DFT results

transition-state theory with Eckart tunneling on ωB97M-V//ωB97X-D3(BJ) gives the gas-phase protolysis VOCl3 + HCOOH → VO(HCOO)Cl2 + HCl (remark: this method missed its lab check on rates) a log10 of the fraction of collisions leading to reaction at 100 °C (high-pressure limit) of -9.6, a log10 of the fraction of collisions leading to reaction at 200 °C (high-pressure limit) of -8.7, a log10 of the fraction of collisions leading to reaction at 300 °C (high-pressure limit) of -8.1 and a log10 of the fraction of collisions leading to reaction at 400 °C (high-pressure limit) of -7.6.
transition-state theory with Eckart tunneling on ωB97M-V//ωB97X-D3(BJ) predicts that the gas-phase abstraction Co(Me-amd)2 + CH3 → Co(CH3NC(CH3)NCH2)(Me-amd) + CH4 (Me-amd: N,N'-dimethylacetamidinate) (remark: not checked against measurements) has a log10 of the fraction of collisions leading to reaction at 100 °C (high-pressure limit) of -12.4, a log10 of the fraction of collisions leading to reaction at 200 °C (high-pressure limit) of -10.9, a log10 of the fraction of collisions leading to reaction at 300 °C (high-pressure limit) of -9.9 and a log10 of the fraction of collisions leading to reaction at 400 °C (high-pressure limit) of -9.1.